First-principles data

Calculations on the band of the Si-O stretch of OH bonded to Hf and Si (one mode per cell) at the reacting site before the step O-HfCl3* + HCOOH → O-HfCl2(O2CH)* + HCl (earlier: HfCl4 binds at O-H and loses Cl as HCl) on α-cristobalite SiO2(101) with 4.9 single silanols per nm² (1.6 nm² cell) with DFT (PBEsol) (remark: not checked against measurements; less sure, as it couples to atoms that were held) yield an infrared intensity (per cell, field normal to the surface) of 27 km/mol. With DFT (PBEsol), we obtain for Ni3Al (Pm-3m) (L12 structure, in tension along [111], other stresses relaxed) (remark: past the first instability in PBEsol) a distance between the Ni-Ni neighbours that the load stretches most (at 27.5% tensile strain) of 2.945 Å and a distance between the Ni-Ni neighbours that the load stretches most (at 30% tensile strain) of 2.989 Å. With LC-ωPBE-D3(BJ)/SMD//B3LYP-D4, we obtain for H3PO4-mediated hydrolytic Ge–Ge scission of GeH2(OH)-GeH3, a cluster model for germanium, in water (3 more waters included explicitly, 1 mol dm⁻³ etchant, proceeds directly with no adduct) (remark: this method missed its lab check) a Gibbs energy of the reactant complex relative to the separated reactants (25 °C) of 12.8 kJ/mol, a Gibbs energy of the first transition state relative to the separated reactants (Ge-O forms, Ge-Ge breaks and H transfer, 25 °C) of 166.9 kJ/mol, a Gibbs energy of the intermediate relative to the separated reactants (with the bond broken and a new group on the center, 25 °C) of 146.1 kJ/mol, a Gibbs energy of the second transition state relative to the separated reactants (H transfer, 25 °C) of 147.1 kJ/mol and a Gibbs energy of the product complex relative to the separated reactants (25 °C) of 11.6 kJ/mol. With DD-PBE0 on HSE06 geometries, we obtain for the Zr_Al-N_O associate in α-Al2O3 (charge -1, spin 1/2, about C1 symmetry, nucleus: Al with 6 O at 1.84 to 2.00 Å, 3.47 Å from the atom with the most spin) (remark: the isotropic part lacks core polarization) an isotropic ²⁷Al hyperfine coupling a of 24.3 MHz and an axial ²⁷Al hyperfine coupling b (A∥ = a + 2b) of 1.36 MHz. Calculations on the gas-phase oxidative addition MoHCp(CO)2 + Si2H6 → MoH(SiH3)2Cp(CO)2 with ωB97X-D3(BJ) yield a Hirshfeld charge on the Mo in the first reactant of 0.36 e, a Si-Si distance (reacting bond in the second reactant) of 2.33 Å, a Si-Si Mayer bond order (reacting bond in the second reactant) of 0.95 and a Hirshfeld charge on the Si at the reaction site in the second reactant of 0.2 e. With LAK on r²SCAN geometries, we obtain for an O atom (bonded to 3 Ga; 3.62 Å from the defect) at interstitial H (charge +1; as a hydroxyl; nearest metals Ga at 2.3 Å, In at 2.4 Å, Ga at 2.5 Å, In at 2.7 Å and Ga at 2.8 Å) in amorphous indium gallium oxide with an atomic In:Ga ratio of 1:5 (remark: such values missed their lab check; a learned potential made the glass; the sign means little, as η is near 1) a quadrupole coupling C_Q of ¹⁷O of -4.64 MHz. Calculations on a surface O atom (bonded to H and 3 Mg, and to Zn of the adsorbate; donating an H bond to O; 0.2 Å above the adsorbate-free surface's top heavy atom) beside intact adsorbed ZnEt2 on hydroxylated MgO(111) substrate with 13.1 × 10¹⁴ bridging OH groups/cm² (adsorbed at a surface density of 1.09 × 10¹⁴ per cm²) with r²SCAN on r²SCAN+rVV10 geometries yield a Bader charge of O (ground state) of -1.44 e and a Bader charge of O (with the core hole, counting its charge) of -0.90 e. With HSE06 on r²SCAN geometries, we obtain for an O atom (bonded to 3 In and 1 Zn at 1.94 to 2.52 Å) in amorphous indium zinc oxide with an atomic In:Zn ratio of 5:1 (quenched structure 6, no defects) (remark: such values missed their lab check; a learned potential made the glass) a quadrupole coupling C_Q of ¹⁷O of 2.17 MHz. With r²SCAN+rVV10 on rev-vdW-DF2 geometries, we obtain for an ordered monolayer of the sulfonic acid C12H26O3S (R-SO3H → RSO3* + H*, R = dodecyl, H* on a surface anion) on clean β-Ga2O3(010) (grafting density 1.46 molecules/nm², 1 per simulation cell) (remark: not checked against measurements; the uncoated surface has a lower, rebuilt form) a reaction energy per molecule (from the uncoated surface and the gas, negative if favourable) of -4.61 eV. With DFT (r2SCAN), we obtain for decohesion at a (100) layer of silicon atoms substituting for copper in cubic Cu (Fm-3m) (Γ_Si = 3.92 nm⁻² (1 per 4 primitive 2D cells), cell charge q = 0, cleaved between atomic planes spaced by 1.79 Å) a traction (at a rigid opening of 2.2 Å) of 4.31 GPa. With DFT (r2SCAN), we obtain for the V_P-N_P associate in zinc-blende InP (charge +3, atom: N with 4 In at 2.16 to 2.29 Å, part of the defect) a Bader charge of N (ground state) of -1.25 e. With DD-PBE0 on HSE06 geometries, we obtain for the H_i-Nb_Hf associate in monoclinic HfO2 (P2_1/c) (charge +1, spin 1/2, about C1 symmetry, nucleus: O with 1 Nb at 2.15 Å and 3 Hf at 2.16 to 2.24 Å, 2.15 Å from the atom with the most spin) an isotropic ¹⁷O hyperfine coupling a of -0.82 MHz, an axial ¹⁷O hyperfine coupling b (A∥ = a + 2b) of -3.04 MHz, a quadrupole coupling eQVzz/h of ¹⁷O of 0.96 MHz and a net spin on the atom (in its Voronoi cell) of 0.022 electrons. With r²SCAN molecular dynamics, we obtain for one impact of a neutral 50 eV Ar atom on Mo(110) covered by a half-monolayer O adlayer in threefold hollows, (2×1) periodicity (normal incidence, aimed at a point 0.1 Å from the middle of the widest gap between the top atoms, trajectory passing 1.57 Å from a Mo atom 0.1 Å below the top and 1.60 Å from a Mo atom 0.1 Å below the top, slab at 0 K, depth measured down from the host's highest atom, negative above it) (remark: one trajectory, not a mean) a distance from the projectile to its nearest atom (at 28.3 fs) of 1.72 Å, a distance from the projectile to its nearest atom (at 34.9 fs) of 1.68 Å, a distance from the projectile to its nearest atom (at 39.4 fs) of 1.47 Å, a distance from the projectile to its nearest atom (at 51.9 fs) of 2.24 Å, a distance from the projectile to its nearest atom (at 76.1 fs) of 2.62 Å and a distance from the projectile to its nearest atom (at 110 fs) of 3.00 Å. With PBEsol on HSE06 geometries, we obtain for the N_i-Fe_Ga associate in hexagonal GaN (charge +2, spin 2, about C1 symmetry, nucleus: N with 1 N at 1.18 Å, 1 Fe at 2.04 Å and 1 Ga at 2.24 Å, part of the defect, 2.04 Å from the atom with the most spin) (remark: may be spin-contaminated) an isotropic ¹⁴N hyperfine coupling a of 2.91 MHz, an axial ¹⁴N hyperfine coupling b (A∥ = a + 2b) of -0.58 MHz, a quadrupole coupling eQVzz/h of ¹⁴N of 3.70 MHz and a net spin on the atom (in its Voronoi cell) of -0.041 electrons. With ωB97M-V//ωB97X-D3(BJ), we obtain for the gas-phase dissociation WCl5(NEt2) → WCl4(NEt2) + Cl (remark: not checked against measurements) a bond dissociation energy at 0 K of 1.92 eV. With LAK + Landauer transport, we obtain for a (011) twin grain boundary in MnP-type NiSi decorated with interstitial O atoms (1.51 at/nm² of solute) (remark: the same calculation in r2SCAN missed its lab check on pure metals' clean boundaries; may not be converged) a specific resistance added to the clean boundary's of 0.61 fΩ m², a specific resistance of 2.49 fΩ m², a mean electron reflection probability of 58.2 % and a Landauer conductance per area of 0.2336 ×10¹⁵ S/m². Calculations on zinc blende Al0.67Sc0.33N with Ca on 4.17% of the cation sites and Ti on 4.17% of the cation sites (stress-free, one quasi-random Al28Sc16Ti2Ca2N48 cell) with DFT-LDA (remark: not checked against measurements) yield a lattice constant a of 4.535 Å. With PBEsol ΔSCF on r²SCAN+rVV10 geometries, we obtain for a surface O atom (bonded to 2 H and Ti; donating 2 H bonds to Cl; 0.4 Å above the adsorbate-free surface's top heavy atom) beside intact adsorbed TiCl4 on hydroxylated anatase TiO2(001), with 4.7 terminal OH per nm² (coverage 0.78 per nm²) (remark: its lab check passed, but had no case like this; the real surface's full reconstruction is left out; a bond of the surface opens) a core-level O 1s binding energy (from the vacuum level of the adsorbate-free surface, calibrated to one measured line) of 539.66 eV and a core-level O 1s binding-energy shift (relative to the substrate's own line) of 3.97 eV. Calculations on the band of the Si-H stretch of SiH bonded to three Ir (one mode per cell) at the reacting site after the step SiH2Cl* → SiH2* + Cl* (earlier: SiH2Cl2 dissociates at its bond to Cl) on bare Ir(111) (1.0 nm² cell) with rev-vdW-DF2 (remark: one H had left the Si atom beforehand, which the equation doesn't show; the product may have lower forms) yield a mean length of the stretching bonds of 1.494 Å. Calculations on gaseous Mo(O2CH) (name: (formato)molybdenum) with binary-encounter-Bethe (BEB) theory on G0W0 levels//ωB97X-D3(BJ) (remark: not checked against measurements) yield an electron-impact ionization rate coefficient (Maxwellian electrons, kT = 2 eV) of 7.6e-16 m³/s, an electron-impact ionization rate coefficient (Maxwellian electrons, kT = 3 eV) of 4.5e-15 m³/s, an electron-impact ionization rate coefficient (Maxwellian electrons, kT = 5 eV) of 2.2e-14 m³/s and an electron-impact ionization rate coefficient (Maxwellian electrons, kT = 10 eV) of 9.4e-14 m³/s. Calculations on dissolved Pd in TaN (P-62m) (rich limits set by the pure elements or spontaneous vacancies, ignoring other compounds) with PBEsol on r²SCAN geometries (remark: not checked against measurements; may not be converged with the cell's size; this route is in doubt) yield an equilibrium activation energy of diffusion as an interstitial, from its most stable site (Ta-rich) of 6.89 eV and an equilibrium activation energy of diffusion as an interstitial, from its most stable site (N-rich) of 9.58 eV. With ωB97M-V//ωB97X-D3(BJ), we obtain for the reactant complex of the gas-phase ligand exchange Co(Me-amd)2 + Zn(C2H5)2 → Co(Me-amd)(C2H5) + Zn(Me-amd)(C2H5) (quartet; Me-amd: N,N'-dimethylacetamidinate) (remark: not checked against measurements) an enthalpy at 298 K relative to the separated reactants of -58.1 kJ/mol. Calculations on the Si-Si + S complex at a regular bond near the Si4O5N2/Si(001) interface (0.1 Å from interface 2 on the amorphous Si4O5N2 side) with TASK (remark: one site in one model; shallow levels aren't counted; the passivant doesn't stay bonded at the defect; includes a wider rearrangement of the stack) yield a stable charge across the gap of Si of 0.00 e. Calculations on a (001)-oriented polar orthorhombic Hf0.5Zr0.5O2 film (space group Pca2_1) between two short-circuited RuAl(110) electrodes (8 cation planes thick, ordered alloy, CsCl-type RuAl strained to fit the film, abrupt single-domain model, polarization counted from cubic fluorite, with 1/2 F added for each outermost cation at its top interface, polarized away from the top interface, planes counted from the interface that the polarization points away from) with r²SCAN+rVV10 (remark: not checked against measurements) yield a density of states at the Fermi level in cation plane 7 of 0.0044 per eV per cation and a density of states at the Fermi level in cation plane 8 of 0.080 per eV per cation.